- a free-standing (010) film of 10 cation layers cut from β (C2/m) Ga2O3, indexed on a 12.2 × 3.0 × 5.8 Å cell, with 7 HF taken up on each face per 69 Å² cell: r²SCAN+rVV10 (remark: not checked against measurements) interlayer relaxation between cation layers 1 and 2 relative to the bulk (numbered from the surface, averaged over both faces) 8.7 %, interlayer relaxation between cation layers 2 and 3 relative to the bulk (numbered from the surface, averaged over both faces) -4.4 %, interlayer relaxation between cation layers 3 and 4 relative to the bulk (numbered from the surface, averaged over both faces) 2.9 %, interlayer relaxation between cation layers 4 and 5 relative to the bulk (numbered from the surface, averaged over both faces) -2.2 %, interlayer relaxation between cation layers 5 and 6 relative to the bulk (numbered from the surface, averaged over both faces) 1.7 %
- C substituting for Si at the Σ5 (310)[001] symmetric tilt grain boundary in fluorite CoSi2, solute concentration per unit boundary area: 1.12 nm⁻²: RPBE (remark: not checked against measurements; a lower structure may exist) segregation energy from the same sort of site in bulk CoSi2 (negative if bound) at the most stable site -1.74 eV
- the reaction Al(N(CH3)2)2(Me-amd)* → Al(N(CH3)2)(Me-amd)* + N(CH3)2* on Al/Ni-terminated NiAl(110), Me-amd: N,N'-dimethylacetamidinate: optB88-vdW//rev-vdW-DF2 (remark: this method puts whole depositions too far uphill) reaction energy at infinite separation of the adsorbed species -0.01 eV
- a-HfO2 on a-In3GaZn2O8, O vacancy (charge +2; 1.6 Å into the amorphous In3GaZn2O8 from the interface; nearest its centre are Zn at 2.2 Å, O at 2.2 Å and O at 2.3 Å) in a stack: PBEsol on HSE06 geometries (remark: atoms' shifts narrowly missed their lab check; one small model of the interface; includes a wider rearrangement of the stack) defect-induced O 1s XPS binding energy shift in the initial-state approximation for the one atom of the higher-valued of 2 types located 2.5 Å from the center of the defect 0.80 eV, initial-state Hf 4f BE with the defect minus that without it, for one atom 2.5 Å from the defect center 0.23 eV, initial-state O 1s BE with the defect minus that without it, for one atom 2.7 Å from the defect center 0.41 eV, initial-state O 1s BE with the defect minus that without it, for one atom 2.8 Å from the defect center 0.07 eV, initial-state Ga 2p BE with the defect minus that without it, for one atom 2.9 Å from the defect center 0.36 eV, initial-state O 1s BE with the defect minus that without it, for one atom 3.0 Å from the defect center 0.55 eV
- densified amorphous SiO2, one triplet O2 molecule, at one cell's lowest site, centred 2.8 Å from the nearest atom of the undisturbed glass, closest contact O to O 2.69 Å, at rest: r²SCAN+rVV10 (remark: the glass is a bond-switching model; the search can miss sites where the gas takes an electron or reacts) atoms-in-molecules (AIM) net molecular charge -0.03 e, molecular spin population as a fraction of that of the isolated molecule 0.99, intramolecular bond distance 1.224 Å, maximum displacement d_max of any glass atom 0.10 Å, energy cost of deforming the glass 0.04 eV
- amorphous In-Ga-Zn oxide (In:Ga:Zn = 1:3:2), Ga atom (bonded to 4 O; 3.67 Å from the defect) at an O vacancy (charge +2; the missing O was bonded to 3 Ga; nearest metals Ga at 2.3 Å, Ga at 2.6 Å, Ga at 2.8 Å, Ga at 2.8 Å and Zn at 2.9 Å): LAK on r²SCAN geometries (remark: such values missed their lab check; a learned potential made the glass; the sign means little, as η is near 1) ⁷¹Ga quadrupolar coupling constant C_Q 17.8 MHz
- hydroxylated monoclinic HfO2(-111), with 2.3 terminal OH and 2.3 bridging OH per nm², band of the bend of OH bonded to two Hf (the 4th highest in wavenumber of 4 such; one mode per cell) at the reacting site after the step O-H* + Hf(OMe)4 → O-Hf(OMe)3* + MeOH, 1.3 nm² cell: rev-vdW-DF2 (remark: such values missed their lab check in r2SCAN+rVV10; the product may have lower forms) harmonic wavenumber 779 cm^-1
- otherwise clean Si(001)-2×1 with in-plane strain ε∥ = +1.5%, reaction SiH2Cl* → SiH2* + Cl* (decomposition of an adsorbed fragment; the group's Cl moves to a surface Si atom that is three or more bonds from its site, and its Si atom bonds to a surface Si atom that is two bonds from its site) at the two atoms of one dimer (Si-SiH2Cl and Si-Cl), in-plane supercell area 2.44 nm²: rev-vdW-DF2//r²SCAN+rVV10 (remark: not checked against measurements; a bare dimer is flat rather than buckled in some state; on this stretched face a flat dimer may be lower) reaction energy to the product, at the best site found -0.79 eV
- Au3Zn (R2), structure relaxed with r2SCAN, axes chosen so that a > b > c: r²SCAN+SOC resistivity–mean free path product for transport along a, constant-λ approximation 24.3 ×10⁻¹⁶ Ω m², ρ₀λ product along b (constant mean free path approximation) 18.3 ×10⁻¹⁶ Ω m², ρ₀λ product along c (constant mean free path approximation) 19.4 ×10⁻¹⁶ Ω m², ρ0λ from the directionally averaged conductivity in the constant-mean-free-path approximation 20.4 ×10⁻¹⁶ Ω m²
- decomposition of chemisorbed or physisorbed AlCl2I to surface-bound AlClI and Cl on Al/Ir-terminated IrAl(110): rev-vdW-DF2 (remark: this method missed its lab check; the saddle has no imaginary mode on a rigid slab; the saddle is mainly another motion than the bond's breaking) Ea from the adsorbed reactant 0.43 eV, saddle-point energy with respect to the gaseous reactant -2.28 eV
- adsorbate-free Ru (0001) facet, surface Ru atom (bonded to H and 9 Ru, and to Si of the adsorbate; 0.1 Å above the adsorbate-free surface's top heavy atom; one of 3 alike) beside reacted SiH4 (split into SiH (on Ru) and 3 × H (on Ru)), adsorbed at an areal density of 0.99/nm²: r²SCAN+rVV10 (remark: other products may be lower) length of the Ru–H bond 1.80 Å, Ru-Ru bond length (min) 2.62 Å, Ru-Ru bond length (max) 2.83 Å, surface–adsorbate Ru–Si bond length 2.35 Å
- indium gallium zinc oxide in #10, substitutional N impurity at the O site (NO), Ga and Zn ordered in rows, charge -1, on the O site with 2 Ga at 1.90 Å and 2 Zn at 1.99 to 2.34 Å, atom: Ga with 1 N at 1.87 Å and 4 O at 1.90 to 2.34 Å, 1.9 Å from the defect: r2SCAN net Bader charge on Ga in the ground state 1.83 e, shift in the QTAIM atomic charge of Ga from its value in the defect-free crystal -0.10 e
- aqueous cleavage of the Si-N bond of SiH(NH2)2-NHSiH3 (a cluster model of hydrogen-rich nitride or polysilazane) by F⁻, with 3 extra explicit water molecules and 1 M etchant, via an associative route: LC-ωPBE-D3(BJ)/SMD//B3LYP-D4 (remark: this method missed its lab check) free energy of the pre-reaction complex with respect to the isolated reactants at 25 °C 29.0 kJ/mol, G(TS1) − G(separated reactants) for Si–F formation at 25 °C 56.5 kJ/mol, relative Gibbs energy of intermediate 1 (adduct, 25 °C, separated reactants = 0) 42.8 kJ/mol, ΔG‡(TS2, H transfer) measured from the separated reactants at 25 °C 67.0 kJ/mol, Gibbs energy ΔG of the 2nd intermediate (addition complex) relative to the infinitely separated reactants at 25 °C 67.6 kJ/mol, free energy of the third transition state (Si-N bond breaking) with respect to the isolated reactants at 25 °C 78.0 kJ/mol
- one N atom replacing one O atom in amorphous In-Ga-Zn oxide (In:Ga:Zn atomic ratio 2:3:1), mean across sites: HISS (remark: a learned potential made the glass; not checked against measurements, and a related check on crystals missed; the sites that gave a value needn't be typical) V_O filling energy per ½N2 (charge 0 vacant, -1 occupied, εF at the CBM, negative if energy is released) -0.52 eV, V_O filling energy per ½N2 (charge +2 vacant, -1 occupied, εF at the CBM, negative if energy is released) -1.56 eV
- amorphous Al2O3 surface with an OH density of 7.2 nm⁻², reaction O-H* + MoOCl4 → O-MoOCl3* + HCl at a full inhibitor layer of aniline (bound by aniline + OH* → C6H6N* + H2O; 4.5 per nm²), 1.11 nm² periodic slab, gas held at 10 Pa: transition-state theory on rev-vdW-DF2//r²SCAN+rVV10 (remark: not checked against measurements; from a constrained structure, not a true saddle; one patch of a glass that a learned potential made; the slab has a lower form; with estimated vibrations) base-10 logarithm of the reactive sticking coefficient, 400 °C -25.4
- aqueous [Pd(OH)2(H2O)4]²⁺, octahedral, singlet: ωB97M-V/SMD//B3LYP-D4 with 12 explicit outer waters (remark: a structure keeps a stray imaginary mode) mean total outer-water charge ⟨Q_IAO⟩ 0.77 e
- pair of neutral K and Ge atoms in vacuum, lowest state found, φ defined by V(r) = (Z_1Z_2e²/4πε_0r)φ(r): scalar-relativistic r²SCAN (remark: not checked against measurements) screening function at an interatomic distance of 1.1 Å 0.00879, screening function at an interatomic distance of 1.2 Å 0.00642, screening function at an interatomic distance of 1.3 Å 0.00467, screening function at an interatomic distance of 1.4 Å 0.00341, screening function at an interatomic distance of 1.5 Å 0.00250, screening function at an interatomic distance of 1.6 Å 0.00184
- wurtzite cadmium monosulfide in #186, Fe interstitial (Fe_{i}), chemical potentials referenced to the elemental phases: HSE06 (remark: a lower state may be missing; a hybrid suits this metal reservoir poorly; not checked against measurements) formation energy (EF = Eg/2) 0.60 eV, stable charge state q at midgap EF 2 e, formation energy in the +2 charge state with the Fermi level at the valence band maximum -1.63 eV, formation energy in the +1 charge state with the Fermi level at the valence band maximum -0.11 eV
- polar orthorhombic (Pca21) Hf0.5Zr0.5O2 with Sr on 3.12% of the cation sites and compensating vacancies on 1.56% of the O sites, (111) film at -2% biaxial strain, one quasi-random Zr16Hf15SrO63 cell, single domain, axis 1 the long one and 3 along the polarization as counted from fluorite: LDA (remark: not checked against measurements) piezoelectric modulus d33,f of a laterally clamped film along the surface normal -3.85 pm/V
- gas-phase reaction [Y(SH)3]2 → 2 Y(SH)3: ωB97M-V//PBE0-D3(BJ) (remark: not checked against measurements) reaction enthalpy for dissociation at 298 K 271.2 kJ/mol, Gibbs free energy change of the reaction at 298 K and 1 bar 209 kJ/mol, Gibbs free energy change of the reaction at 500 K and 1 bar 167 kJ/mol, Gibbs free energy change of the reaction at 700 K and 1 bar 125 kJ/mol
- interstitial H at the coincidence interface of tetragonal MoSi2(110) with β-Si3N4(0001), 1 solute per 0.53 nm², 3:1 surface unit cell match, twist angle 29.9°, Si3N4 strain 3.1% and 2.8%: RPBE (remark: the same calculation in r2SCAN missed its lab check; an idealized interface, with no sites tried inside the Si3N4; the fracture surfaces are metastable) Rice-Wang ΔW_sep per solute, solute retained on the cleaved MoSi2 surface (< 0 embrittling) 0.07 eV
- chlorine interstitial (Cl_i) in amorphous Ga-Zn oxide with Ga:Zn = 5:1, relative to ½Cl2 with EF at the conduction band minimum, for a site whose q = -1 configuration is chloride, Cl bridging two Ga atoms at 2.28 and 2.60 Å: DD-PBE0 (remark: a learned potential made the glass; not checked against measurements; one site in one model) energy required to form the defect in charge state -1 -1.67 eV
- gas-phase reaction TiCl4 + SiH4 → TiHCl3 + SiH3Cl: ωB97M-V//PBE0-D3(BJ) (remark: not checked against measurements) ΔH(298 K) of reaction 77.1 kJ/mol, Gibbs free energy change of the reaction at 298 K and 1 bar 68 kJ/mol, Gibbs free energy change of the reaction at 500 K and 1 bar 61 kJ/mol, Gibbs free energy change of the reaction at 700 K and 1 bar 55 kJ/mol
- dissociation of SiI2OCH(CH2N(CH3)2)(CH3)* into dmap* and SiI2* on Ni/Si-terminated NiSi(111), dmap: 1-dimethylamino-2-propoxide: harmonic transition-state theory on r²SCAN+rVV10//rev-vdW-DF2 (remark: the same calculation in rev-vdW-DF2 missed its lab check on barriers) 200 °C forward rate constant, log10(k/s⁻¹) 6.3, 300 °C forward rate constant, log10(k/s⁻¹) 7.4, 400 °C forward rate constant, log10(k/s⁻¹) 8.2
- reaction cyclo[CH(SiCl3)CHCHCHCH]* → cyclo[CH(SiCl2)CHCHCHCH]* + Cl* on Si-terminated C49-TiSi2(021) (axes a < c < b): optB88-vdW//rev-vdW-DF2 (remark: the same calculation in rev-vdW-DF2 missed its lab check; DFT didn't follow the whole path) Ea from the adsorbed reactant 0.82 eV, saddle-point energy with respect to the gaseous reactant -0.44 eV
- the gas-phase dissociative ionization e⁻ + HfCp → Hf⁺ + Cp + 2 e⁻: PBE0-D3(BJ)//ωB97X-D3(BJ) (remark: not checked against measurements; an atom's spin-orbit lowering may be too small) minimum energy thermochemically required for the reaction at 0 K 10.84 eV
- the product complex of the gas-phase reaction Si(CH3)3(OCH3) + Si(OH)(OSiH3)3 → Si(CH3)3(OSi(OSiH3)3) + CH3OH, singlet; second reactant: a molecular model of a lone silanol; surface modeled: silica: PW6B95-D3(BJ)//ωB97X-D3(BJ) (remark: not checked against measurements) enthalpy minus the summed enthalpies of the isolated reactants, all at 298 K -60.1 kJ/mol
- polar orthorhombic (Pca21) HfO2 with Y on 6.25% of the cation sites and compensating vacancies on 1.56% of the O sites, fully relaxed, single Hf30Y2O63 SQS: r²SCAN+rVV10 unit-cell volume per cation site 33.48 Å^3, mean anion polar displacement (fluorite reference) 0.271 Å
- amorphous In-Ga-Zn oxide (In:Ga:Zn = 2:1:1), Zn atom (bonded to 4 O; 3.65 Å from the defect) at an O vacancy holding one H (charge -1; as H on metal; the missing O was bonded to 3 In and 1 Zn; nearest metals Zn at 1.9 Å, In at 2.2 Å, In at 2.2 Å, In at 2.8 Å and Zn at 3.5 Å): r2SCAN (remark: not checked against measurements; a learned potential made the glass; it may ionize in a larger cell; metals trap two of the electrons, and in HSE06 such forms are almost never as stable as charge +1; without the cell's charged background, about 0.2 eV higher per unit of positive charge; with the core hole its sign may differ) Zn 1s BE shift (initial state only) vs. mean Zn BE of the defect-free film -0.16 eV, change in the atom's initial-state Zn 1s binding energy on introducing the defect 0.30 eV
- short-circuited Pt(001)/KNbO3(001)/Pt(001) capacitor with a tetragonal P4mm film, 17 cation planes thick, ending in KO, fcc Pt strained to fit the film, abrupt single-domain model: spin-polarized r²SCAN+rVV10 on geometries relaxed without spin (remark: the same calculation in HSE06 missed its lab check) conduction-band offset from the electrode Fermi level (P away from the interface) 1.27 eV, φBn at the interface where P points from the film into the electrode 0.40 eV, hole Schottky barrier height with polarization pointing away from the interface 0.70 eV, hole injection barrier at the electrode to which the polarization points 1.57 eV
- gaseous LuBr3, name: lutetium tribromide: ωB97X-D3(BJ) zero-point vibrational energy (ZPVE) 0.055 eV
- amorphous phase of In-Ga-Zn-O with 4:2:3 cation stoichiometry, Zn atom (bonded to 4 O at 1.99 to 2.09 Å), defect-free quenched configuration #2: r2SCAN (remark: such values missed their lab check; a learned potential made the glass) C_Q(⁶⁷Zn) 21.3 MHz, quadrupole asymmetry parameter η 0.17